Q: What does r²SCAN+rVV10 give for AlMe2(OiPr) adsorbed on bare α-quartz SiO2(0001), closed by siloxane bridges (molecular adsorption, coverage 0.70 nm⁻²)?
A: The shortest Al(adsorbate)-O(surface) bond length is 1.96 angstrom, the shortest O(adsorbate)-Si(surface) bond length is 1.87 angstrom, the largest Δr(Al–O) upon adsorption is 0.114 angstrom, the largest Δr(C–O) upon adsorption is 0.033 angstrom and the largest Δr(C–H) upon adsorption is -0.010 angstrom.

Q: What does r²SCAN+rVV10 give for AlMe3 adsorbed on hydroxylated wurtzite ZnO(10-10), with 3.0 terminal OH, 3.0 bridging OH and 3.0 H2O per nm² (molecular adsorption, coverage 0.75 nm⁻²) (remark: a bond of the surface opens)?
A: The shortest Al(adsorbate)-O(surface) bond length is 1.87 angstrom and the largest Δr(Al–C) upon adsorption is 0.055 angstrom.

Q: What does vdW-DF2 give for AlCl3 adsorbed on Ir(111), with a quarter layer of O in fcc hollows (2×2) (coverage 0.98 per nm², intact)?
A: The shortest Al(adsorbate)-O(surface) bond length is 1.83 angstrom.

Task: estimate the r²SCAN+rVV10 result for AlMe3 adsorbed on Si(111), with one OH on each top Si atom (molecular adsorption, coverage 0.87 nm⁻²) (remark: an idealized termination).
Answer: shortest Al(adsorbate)-O(surface) bond length 1.96 angstrom and largest Δr(Al–C) upon adsorption 0.023 angstrom

Task: estimate the vdW-DF2 result for AlMe2Cl adsorbed on Pt(111), with a quarter layer of O in fcc hollows (2×2) (molecular adsorption, coverage 0.94 nm⁻²) (remark: at best metastable, as a reacted form is lower in r2SCAN+rVV10).
Answer: shortest Al(adsorbate)-O(surface) bond length 1.89 angstrom

Task: estimate the r²SCAN+rVV10 result for AlMe3 adsorbed on bare rutile GeO2(110) (molecular adsorption, coverage 0.93 nm⁻²) (remark: the gap nearly closes, so it's sensitive to the cell and method; at best metastable, as a reacted form is lower in r2SCAN+rVV10).
Answer: shortest Al(adsorbate)-O(surface) bond length 1.99 angstrom and largest Δr(Al–C) upon adsorption 0.053 angstrom

Q: What does r²SCAN+rVV10 give for AlMeCl2 adsorbed on hydroxylated α-Al2O3(0001), with 15.3 bridging OH per nm² (molecular adsorption, coverage 0.73 nm⁻²)?
A: The shortest Al(adsorbate)-O(surface) bond length is 1.85 angstrom, the minimum H-bond length, surface O-H···Cl (H···acceptor distance) is 2.12 angstrom, the largest Δr(Al–Cl) upon adsorption is 0.099 angstrom, the largest Δr(Al–C) upon adsorption is 0.029 angstrom and the largest Δr(C–H) upon adsorption is 0.005 angstrom.

Q: What does vdW-DF2 give for AlCl₃ on Mo(110) precovered with 0.5 ML O in threefold hollow sites, (2×1) cell (non-dissociative adsorption, θ = 0.89 nm⁻²) (remark: at best metastable, as a reacted form is lower in r2SCAN+rVV10)?
A: The shortest Al(adsorbate)-O(surface) bond length is 1.83 angstrom.